DFT results

- YScGaN3 (P3m1): LDA energy of formation -1.72 eV per atom